Q: What does r2SCAN-D4//rev-vdW-DF2 give for gaseous Be2B4H16 in the saturated vapor over solid Be(BH4)2 (chain structure, space group I41cd, 8 formula units per primitive cell) (remark: the same calculation in rev-vdW-DF2 missed its lab check on differences between like compounds; melting and decomposition are ignored)?
A: The vapor mole fraction yi at P_sat = 1 Torr is 0.00051.

Task: estimate the rev-vdW-DF2//r2SCAN+rVV10 result for the reaction H* + H* → H2(g) (recombinative desorption) at the two atoms of one dimer (Si-H and Si-H) on H-covered Si(001)-2×1, with one Ge atom in the nearest like top site that isn't bonded to the site (2.36 nm² cell) (remark: r2SCAN+rVV10 missed its lab check on barriers).
Answer: activation barrier 2.52 eV and barrier for the back reaction of the adsorbed products 0.61 eV

Task: estimate the r2SCAN+rVV10 result for a Zr-for-Ge substitution in rhombohedral GeTe.
Answer: closest zirconium–tellurium distance, charge state +2 2.93 Å, off-center distance of the Zr dopant, charge state +2 0.43 Å, closest zirconium–tellurium distance, charge state +1 2.79 Å, off-center distance of the Zr dopant, charge state +1 2.70 Å, closest zirconium–germanium distance, charge state 0 2.78 Å and off-center distance of the Zr dopant, charge state 0 2.76 Å

Task: estimate the GGA-PBEsol result for a 5-atom Mo cluster on bare C54-TiSi2(001) (lowest form found, unreacted with the surface) (remark: the same calculation in r2SCAN+rVV10 missed its lab check; rests on an intact structure that is metastable against reacting with the surface; the thin slab distorts; the surface is metastable, as it has a lower form).
Answer: energy gain per atom on clustering of isolated adatoms (positive if clustering is favorable) 0.88 eV, energy required to detach a single atom from the cluster onto the bare surface as an isolated adatom 0.89 eV, E_f/atom, referenced to the bulk metal 1.21 eV, binding energy per atom relative to free atoms (positive = bound) 5.91 eV and reaction energy for dissociation into adsorbed fragments of 3 and 2 atoms 1.81 eV

Q: What does ωB97M-V/SMD//B3LYP-D4 with no outer waters give for the aqueous [In(C3H4N2)(OH)(H2O)4]²⁺ ion (octahedral, singlet, ligand bound by 1 ring N, protonated at ring N; ligand, in any protonation state: imidazole)?
A: The orbital energy of the HOMO is -9.609 eV, the E_LUMO (possibly a diffuse state) is 0.094 eV, the gas-to-solution transfer energy (continuum solvent model) is -867.2 kJ/mol and the dipole moment about the center of mass is 7.00 D.

Task: estimate the transition-state theory on r2SCAN+rVV10 result for the reaction MoF6 → MoF5* + F* at a full inhibitor layer of acetic acid (bound by AcOH + OH* → C2H3O2* + H2O; 5.4 per nm²), less one molecule per cell, on amorphous Al2O3 with 7.2 OH per nm² (1.11 nm² cell, gas at 10 Pa) (remark: not checked against measurements; one patch of a glass that a learned potential made; the reference layer relaxed to a lower form; the slab has a lower form; with estimated vibrations).
Answer: log10 of the prefactor of the reaction from the adsorbed state in s⁻¹ at 400 °C 10.3 and log10 of the rate constant from the adsorbed state in s⁻¹ at 400 °C -0.7

Task: estimate the r2SCAN on r2SCAN+rVV10 geometries result for a Ru atom (bonded to 4 O, and to 2 O of the surface) of intact adsorbed RuO4 on bare a-InGaZnO4 (coverage 0.86 per nm²) (remark: one small patch, and a learned potential made the glass; less sure, as electrons probably drifted into a level that the hole pulls down).
Answer: q_Bader(Ru) with the core hole (hole charge included) 1.70 e and Bader electrons gained by the adsorbate upon core-hole creation (overestimates the charge transfer) 0.84

Task: estimate the rev-vdW-DF2 result for the elementary step cyclo[C(C(C)(CH3))CCC(CH2)CHCH]* + O* -> cyclo[C(C(C)(CH3))CCC(CH)CHCH]* + OH* on the Ru(0001) surface (remark: this method missed its lab check).
Answer: activation energy relative to the separately adsorbed reactants 1.63 eV

Task: estimate the HSE06 (partly with r2SCAN force constants) + T-matrix and Boltzmann transport result for a Gd-for-In substitution in InP (neutral, 1e20 defects/cm³) (remark: the same calculation in r2SCAN missed its lab check).
Answer: lattice thermal conductivity κL at room temperature for a boundary mean free path of 20 nm 3.97 W/(m K), lattice thermal conductivity κL at room temperature for a boundary mean free path of 100 nm 8.76 W/(m K) and lattice thermal conductivity κL at room temperature for a boundary mean free path of 1000 nm 16.5 W/(m K)

Task: estimate the ωB97M-V/SMD//B3LYP-D4 with 12 explicit outer waters result for the aqueous [CeCl(OH)(H2O)6]²⁺ ion (dodecahedral, singlet).
Answer: sum of IAO charges on the outer-shell water molecules 0.60 e

Q: What does PBE0-D3(BJ)//ωB97X-D3(BJ) give for the gas-phase dissociative electron attachment e⁻ + Ti(MeCp)I3 → TiI3 + MeCp⁻ (remark: not checked against measurements)?
A: The minimum energy thermochemically required for the reaction at 0 K is 1.77 eV.

Q: What does transition-state theory on r2SCAN+rVV10 give for the reaction O-[C8H11O2Si]* + Ru(EtCp)2 → O-Ru(EtCp)* + [C8H11O2Si]EtCp (Ru(EtCp)2 = bis(ethylcyclopentadienyl)ruthenium) at a full inhibitor layer of trimethoxy(phenyl)silane (bound by SiPh(OMe)3 + H* → SiC8H11O2* + CH4O; 2.1 per nm²) on amorphous SiO2 surface with an OH density of 4.1 nm⁻² (1.45 nm² cell, gas at 10 Pa) (remark: not checked against measurements; a higher saddle may lie on the way; from a constrained structure, not a true saddle; one patch of a glass that a learned potential made; the separated products may be too high; the slab has a lower form; with estimated vibrations)?
A: The log10(r_net / s⁻¹) per site at 150 °C, competing reactions neglected is -42.4, the log10(r_net / s⁻¹) per site at 250 °C, competing reactions neglected is -34.9 and the log10(r_net / s⁻¹) per site at 350 °C, competing reactions neglected is -29.8.

Q: What does ωB97M-V//r2SCAN+rVV10 give for the reaction N-H* + HfI4 → N-HfI3* + HI at a full inhibitor layer of acetylacetone (enol) (bound by Hacac + NH2* → C5H7O2* + NH3; 3.4 per nm²), less one molecule per cell, on NH2/NH-terminated amorphous Si3N4 (4.3 NH2/nm², 4.3 NH/nm²) (1.16 nm² cell) (remark: not checked against measurements; from a constrained structure, not a true saddle; its edge-sharing tetrahedra may be unusually reactive; one patch of a glass that a learned potential made; the slab has a lower form)?
A: The ETS relative to the separated reactants is 1.01 eV, the Ea from the adsorbed state is 2.75 eV and the shift of the transition-state energy by the inhibitor, inhibited less uninhibited surface, each at its best site is 2.54 eV.

Task: estimate the r2SCAN+rVV10//rev-vdW-DF2 result for O2 adsorbed on Si-terminated tetragonal MoSi2(112) (remark: the same calculation in rev-vdW-DF2 missed its lab check on binding energies; the surface itself rearranges; some starts fell apart, so it may be short-lived).
Answer: ΔG of adsorption at 200 °C and a pressure of 10 Pa, harmonic adsorbate model -1.11 eV, ΔG of adsorption at 300 °C and a pressure of 10 Pa, harmonic adsorbate model -0.86 eV and ΔG of adsorption at 400 °C and a pressure of 10 Pa, harmonic adsorbate model -0.62 eV

Q: What does ωB97X-D3(BJ) give for gaseous SiH2⁻ (doublet, anion of: silylene)?
A: The zero point energy (ZPE) is 0.297 eV.

Task: estimate the transition-state theory on r2SCAN+rVV10 result for the reaction Si-O + HF → Si-F + H-O of one molecule with one Si-O bond in Al2SiO5 (amorphous) (at one 1.63 Å bond picked as typical, with the attacked Si bonded to 4 O, and the leaving O to 2 Si at an angle of 170° to the bond) (remark: not checked against measurements; a learned potential made the glass; other bonds change too; may be several orders of magnitude too high; the search is unsure in glasses with a metal; the highest of 2 saddles; rough, as the saddle's unstable mode wasn't resolved; no tunnelling or back reaction).
Answer: log₁₀ of the pseudo-first-order rate constant per bond in s⁻¹, in equilibrium with gas at 1 bar and 25 °C -10.6

Task: estimate the PBE0-D3(BJ)/SMD//B3LYP-D4 with 12 explicit outer waters result for the aqueous equilibrium [Zr(OH)4(H2O)2] + C2H4O2 ⇌ [Zr(C2H3O2)(OH)3(H2O)2] + H2O (ligand, in any protonation state: acetate) (remark: not checked against measurements, and ωB97M-V/SMD's mean absolute error on binding constants is 1.8 log units).
Answer: log_10 K (25 °C) 4.6

Task: estimate the r²SCAN result for an In atom (neighbours O at 2.08, 2.09, 2.14, 2.17, 2.21 and 2.34 Å; nearest metal Ga at 2.85 Å; 5.03 Å from the defect) at an O vacancy (charge +1; the missing O was bonded to 1 In and 3 Ga; nearest metals Ga at 1.8 Å, Ga at 1.8 Å, Ga at 2.3 Å, In at 2.8 Å and Ga at 3.1 Å) in amorphous In-Ga-O with In:Ga = 1:2 (remark: not checked against measurements; a learned potential made the glass; this method's Ga and In couplings were 30 to 70% too small in two measured radicals; the isotropic part lacks core polarization; this form is never the stable one in HSE06).
Answer: isotropic hyperfine interaction with the indium-115 nucleus 120 MHz, ¹¹⁵In hyperfine coupling tensor principal component (smallest in magnitude) 118 MHz, intermediate-magnitude principal value of the ¹¹⁵In hyperfine tensor 118 MHz and principal hyperfine parameter Aii of ¹¹⁵In (largest in magnitude) 124 MHz

Task: estimate the binary-encounter-Bethe (BEB) theory on Hartree-Fock orbitals with an ωB97M-V threshold result for gaseous Mn(OH)(CO)3 (name: tricarbonyl(hydroxo)manganese) (remark: not checked against measurements; its ionization threshold is unsure; Hartree-Fock's electronic state may differ from DFT's).
Answer: electron-impact total ionization cross section (TICS) at 70 eV 11.6 Å², electron-impact total ionization cross section (TICS) at 100 eV 12.2 Å², electron-impact total ionization cross section (TICS) at 200 eV 11.0 Å², electron-impact total ionization cross section (TICS) at 500 eV 7.12 Å² and electron-impact total ionization cross section (TICS) at 1000 eV 4.50 Å²

Task: estimate the r2SCAN+rVV10 result for a single Al adatom on Al(100).
Answer: nearest-neighbor Al distance at the saddle point of the minimum-barrier hop 2.68 Å, adatom height at the transition state of the easiest hop, relative to the clean surface's outermost atom 2.18 Å and adatom local spin magnetic moment, magnitude, by Hirshfeld analysis at the saddle of the minimum-barrier hop 0.00 μ_B

Task: estimate the optB86b-vdW on r2SCAN geometries result for Si vacancy hopping in hexagonal Ti3SiC2 in P63/mmc, no. 194 (self-diffusion) (remark: not checked against measurements; activation energies built on it missed their lab check).
Answer: barrier to migration parallel to the (001) plane 0.71 eV

Task: estimate the a collision-limit estimate on r2SCAN-D4//PBE0-D3(BJ) with Lindemann falloff result for the gas-phase reaction CH2CCH2 → CH2CCH + H (remark: not checked against measurements).
Answer: upper bound on the rate constant as log10(k/s⁻¹), 300 °C, 100 Pa N2 -16.7

Q: What does RPBE//rev-vdW-DF2 give for *CCCHCHCHCHCHO → *CHCHCHCHCHCC + *O over Cu(111)?
A: The activation barrier relative to the adsorbed reactant is 1.32 eV.

Q: What does DD-r2SCAN give for As on the In site in CuAu-type In0.5Ga0.5As (net spin 0 μB at charge +2 and 1 μB at charge +1)?
A: The (2+/+) CTL above the VBM is 0.33 eV and the (2+/+) CTL below the CBM is 0.32 eV.